crystal, case, functional, remark, result
"methylated a-SiO2 slab modeling SiOCH, bearing 2.8 Si-CH3 groups and 1.4 OH groups per nm²", "reaction O-H* + Ru(EtCp)2 → O-Ru(EtCp)* + EtCpH (Ru(EtCp)2 = bis(ethylcyclopentadienyl)ruthenium) at a full inhibitor layer of (dimethylamino)dimethyl(octyl)silane (bound by SiMe2(nOct)(NMe2) + H* → SiC10H23* + C2H7N; 0.7 per nm²), 1.45 nm² slab cell, gas phase at 10 Pa", transition-state theory on rev-vdW-DF2//r2SCAN+rVV10, not checked against measurements; one patch of a glass that a learned potential made; the slab may have a lower form; with estimated vibrations, "Arrhenius Ea of the reaction from the adsorbed state at 250 °C 2.18 eV; log10 of the first-order rate constant for reaction of the adsorbed species, in s⁻¹, at 250 °C -7.9; log10 of the reverse rate constant in s⁻¹ at 250 °C 7.3; activation energy from the local Arrhenius slope for gaseous product desorption at 250 °C 1.56 eV; log10 k_des (k_des in s⁻¹) for the gaseous product at 250 °C 4.2; log10 of the reaction probability per impingement at T = 250 °C -24.3"
amorphous InGaZnO4 cooled from the melt at 3 K/ps, "H atom (no metal; nearest O at 2.88 and 2.93 Å; H at 0.767 Å) at an O vacancy holding two H (charge +1; as H2; the missing O was bonded to 1 In, 1 Ga and 1 Zn; nearest metals In at 2.1 Å, Zn at 2.4 Å, Zn at 2.9 Å, Ga at 3.0 Å and Ga at 3.2 Å)", HSE06 on r2SCAN geometries, not checked against measurements; a learned potential made the glass; it may ionize in a larger cell; this form is never the stable one in HSE06, isotropic hyperfine coupling a_iso(¹H) -29.7 MHz; smallest-magnitude principal value of the ¹H hyperfine tensor -4.3 MHz; principal value of A(¹H) with the second-largest magnitude -42.0 MHz; ¹H hyperfine coupling tensor principal component (largest in magnitude) -42.7 MHz